First-principles data

Calculations on a sheet of Al3BN4 with PBE+D3 (remark: doubtful: the cell and its end members may not have kept one structure) yield an energy of mixing from BN and AlN as such sheets of 193.2 meV/atom.
With rev-vdW-DF2, we obtain for Sb<sub>Se</sub> (next to 2 Ti and 1 Zr) in a sheet of ZrTiSe<sub>4</sub> (1/24 substitution) a work function of 5.49 eV.